DFT results

Ge<sub>8</sub>S<sub>4</sub>Te<sub>3</sub>Se (Cm) by LDA (remark: doubtful: it includes the strain energy of another functional's geometry) -> enthalpy of mixing ΔH<sub>mix</sub> from the Pmc21 end members Ge<sub>2</sub>SSe and Ge<sub>2</sub>STe 5.575 meV/atom